Calculations on Li2MgGa in F-43m, No. 216 with r2SCAN, from the optical spectrum yield a plasma energy of the free electrons of 6.42 eV.
With r²SCAN, we obtain for Na2Zn2TeO6 in C2221 a volume of 12.1 Å³ per atom.
Calculations on K2LuF5 in Cmcm, No. 63 with r2SCAN+rVV10 yield a static permittivity of 6.2.
Calculations on cubic trisodium antimonide with r²SCAN (remark: without LO-TO splitting) yield a top optical phonon of 169 cm⁻¹.
Calculations on CaTiN2 in P4/nmm with r²SCAN yield a density of 3.58 g/cm³, an energy above competing phases of -92 meV/atom and a cohesive energy of 5.73 eV/atom.
Calculations on ScP3 in Im-3, No. 204 with r²SCAN yield an energy of formation of -0.56 eV per atom.
Calculations on LaMgPd in P-62m, No. 189 with r²SCAN yield a plasma energy in r2SCAN of 3.07 eV, a resistivity at 300 K of a square wire 8 nm wide in r2SCAN of 58.1 μΩ cm, a phonon-limited resistivity at 77 K by Ziman's formula in r2SCAN of 13.64 μΩ cm, a rise of the phonon-limited resistivity with temperature at 300 K of 0.345 % per K, a Drude lifetime of the electrons at 300 K in r2SCAN of 7.9 fs and a ratio of the highest to the lowest resistivity by direction in r2SCAN of 1.64.
Calculations on AcAl2 in P63/mmc, No. 194 with r²SCAN yield an energy of formation of -0.38 eV per atom.
Calculations on the (311) surface of Sn8P7S in Fm-3m with r²SCAN yield a surface energy of 0.48 J/m².
With r2SCAN+rVV10, we obtain for Ca3BiBr3 in Pm-3m, No. 221 a volume of 32.6 Å³ per atom.
With r2SCAN+rVV10, we obtain for K2Mo3S3 in P-6m2, No. 187 a spin polarisation of the current, negative for the minority spin of 0.0 %, a root-mean-square Fermi velocity of 3.26 10⁵ m/s, a lowest plasma frequency of any direction of 0.79 eV, a resistivity times mean free path of 36.7 10⁻¹⁶ Ω m², a resistivity times mean free path, along the best axis of 14.7 10⁻¹⁶ Ω m² and a resistivity times mean free path, along the worst axis of 144.1 10⁻¹⁶ Ω m².
With GGA-PBE, we obtain for Y2RuRhB4 in P21/m, No. 11 a computed band gap of 0.00 eV.
With r²SCAN, we obtain for Rb2BaSnF6 in R3, No. 146 a static permittivity of 11.0.
Calculations on CuBO2 in R-3m with r²SCAN yield an electronic permittivity by r2SCAN of 7.76.
Calculations on BiPd2I2 in R3m, No. 160 with GGA-PBE yield an energy of formation of -0.31 eV per atom.
With r2SCAN+rVV10, we obtain for AcCu2Si2 in I4/mmm, No. 139 an energy of formation of -0.53 eV per atom.